DFT results

HSE06 on r2SCAN geometries predicts that an O atom (bonded to 3 In and 1 Zn; to 3 In and 2 Zn without the defect; 2.68 Å from the defect) at an O vacancy holding two H (charge 0; as two H on metals; the missing O was bonded to 3 In and 1 Zn; nearest metals In at 2.1 Å, Zn at 2.1 Å, In at 2.2 Å, In at 2.6 Å and Zn at 2.9 Å) in amorphous InZnO_x (In/Zn = 1/3) (remark: such values missed their lab check; a learned potential made the glass) has a quadrupole coupling C_Q of ¹⁷O of 5.43 MHz. r²SCAN gives C_B in cubic BAs (F-43m) (charge state +1) a displacement of C from the lattice site of 0.00 Å. r²SCAN predicts that a Ga atom (bonded to 5 O; 3.67 Å from the defect) at interstitial H (charge -1; as a hydroxyl; nearest metals Ga at 2.5 Å, Ga at 2.5 Å, Ga at 2.7 Å, Ga at 3.0 Å and Ga at 3.1 Å) in amorphous InGaO_x (In/Ga = 1/5) (remark: such values missed their lab check; a learned potential made the glass; metals trap two of the electrons, and in HSE06 such forms are almost never as stable as charge +1; includes a lasting rearrangement of the glass) has a quadrupole coupling C_Q of ⁷¹Ga of 26.2 MHz and a field-gradient asymmetry η of 0.28. r2SCAN+rVV10 gives the reaction NH2(g) + H* → NH3(g) (abstraction by a radical) at a surface Si atom on H-covered 4H-SiC(11-20) (1.07 nm² cell) (remark: this method missed its lab check on barriers; no saddle was found) an activation barrier (from the start of the path) of 0.00 eV and an overall barrier (largest rise from any state to a later one, desorption included) of 0.21 eV. transition-state theory on rev-vdW-DF2//r2SCAN+rVV10 gives the reaction Cl* + H* → HCl(g) (recombinative desorption) at neighbouring atoms of two dimers in one row (Ge-Cl and Ge-H) on otherwise H-saturated Ge(001)-2×1 with in-plane strain ε∥ = −3.0% (2.41 nm² simulation cell) (remark: r2SCAN+rVV10 missed its lab check on barriers; a lower path may exist; the products lie above the transition state; the saddle may be that of another motion) a log10 of the rate constant of crossing the barrier in s⁻¹ (300 °C) of 0.2, a log10 of the rate constant of crossing the barrier in s⁻¹ (400 °C) of 2.3 and a log10 of the rate constant of crossing the barrier in s⁻¹ (500 °C) of 3.9. HSE gives a vacancy of Si in HfSiO4 (I41/amd) (charge -2, spin 1, about C2 symmetry, nucleus: Si with 4 O at 1.62 to 1.63 Å, 3.73 Å from the atom with the most spin, mean of 2 alike) (remark: this charge is never the stable one; the isotropic part lacks core polarization) an isotropic ²⁹Si hyperfine coupling a of -12.7 MHz and an axial ²⁹Si hyperfine coupling b (A∥ = a + 2b) of -1.42 MHz. rev-vdW-DF2 gives atomic boron overlayer on the cobalt (0001) surface (periodic surface cell of 0.85 square nanometres) (remark: not checked against measurements; the surface itself rearranges; at best metastable in rev-vdW-DF2; lies above a mixture of thinner and denser layers in rev-vdW-DF2; may be far too high, as forms that rebuild the surface were set aside) a mean formation energy per adsorbate (11.8 per nm², against BH3(g) and H2(g)) of -1.02 eV. rev-vdW-DF2 on r2SCAN+rVV10 geometries gives one CH4 molecule in organosilica glass (SiCOH) with equimolar CH3 and Si (model composition Si22C22O33H66) (remark: not checked against measurements; the glass is a bond-switching model; in some cells what the saddle joins is unconfirmed, or the top is approximate, as no saddle converged, or the gas only turns or shifts at the saddle, or a lower path may be missing, or one of the path's saddles is unconfirmed, so the barrier may be too low) a barrier to permeation (highest point of the easiest path through the glass, relative to the free gas, median over 5 cells) of 0.36 eV and a barrier to diffusion (highest point of the easiest path through the glass, relative to the lowest site, median over 5 cells) of 0.61 eV.